First-principles data

C22F14 in P2_1/c, (010) biaxial strain, ε = -2% by rVV10 → direction-averaged hole mass mh (harmonic mean) 2.574 m0, strain energy per atom 0.908 meV/atom, average in-plane stress (σxx + σyy)/2 (tensile > 0) -0.679 GPa
Fr3RbBrCl3 in Amm2 by DFT-r2SCAN (remark: doubtful) → direction-averaged hole mass mh (harmonic mean) 1.736 m0
Na2SnMoN4 in I-4 by DFT-r2SCAN (remark: doubtful) → direction-averaged hole mass mh (harmonic mean) 2.012 m0
SrAg2Se2 in C2/c by DFT (LDA) → direction-averaged hole mass mh (harmonic mean) 0.586 m0
SnPb2TeO4Br2 in Amm2, +2.4% biaxial strain in the (100) plane by DFT-r2SCAN → direction-averaged hole mass mh (harmonic mean) 1.341 m0, strain energy per atom 6.430 meV/atom, average in-plane stress (σxx + σyy)/2 (tensile > 0) 1.991 GPa
Ba2CdB2O6 in R-3m by WC → direction-averaged hole mass mh (harmonic mean) 1.306 m0
CdHfN2 in I41/amd by vdW-DF-cx → direction-averaged hole mass mh (harmonic mean) 0.580 m0
In2HfZrF10 in Cm, lattice fixed to that of In2ZrTiF10 by LMBJ (remark: doubtful) → direction-averaged hole mass mh (harmonic mean) 1.437 m0
MgAlNO in Pmc2_1 by DFT-r2SCAN → direction-averaged hole mass mh (harmonic mean) 1.463 m0
Y3AsS3 in Cm, lattice fixed to that of In3AsS3 by DFT (LDA) → direction-averaged hole mass mh (harmonic mean) 1.291 m0
CoTeBr in P3m1 by vdW-DF2 (remark: doubtful) → direction-averaged hole mass mh (harmonic mean) 1.743 m0
In3VO7 in R3m by DFT-r2SCAN → direction-averaged hole mass mh (harmonic mean) 2.452 m0